When bulk AlN (zincblende, F-43m) is measured, the band gap is 5.34 eV. a cubic AlN(110) slab [#216] (thickness t = 13.8 Å) was studied in LDA, where its calculated band-gap energy equals 2.7 eV.

Within PBE+rVV10L, a (10-10)-oriented slab of niobium nitride NbN (slab thickness of about 10 Å) is found to have a calculated band-gap energy of 0.0 eV.